First-principles data

When Au₂CuGa (space group P4/mmm) is calculated with r2SCAN, the formation energy per atom is -0.08 eV atom⁻¹.
We ran HSE06+D3 on C₅H₄N₂O₃S₂ (space group P1̄) (under 1 GPa pressure) and found that its computed energy gap is 3.11 eV.
We ran r2SCAN on ZnPo (space group F-43m) and found that its polycrystalline longitudinal sound velocity is 3.088 km/s, its transverse acoustic velocity vT in polycrystalline form is 1.658 km/s and its Debye temperature from elastic constants is 174.3 K.
When ZrGeO₄ (space group Cmmm) is calculated with LDA, the GH is 114.5 GPa, the VRH Young's modulus is 296.1 GPa, the Hill-averaged Poisson ratio is 0.294, the polycrystalline longitudinal sound velocity is 8.198 km/s and the transverse acoustic velocity vT in polycrystalline form is 4.430 km/s.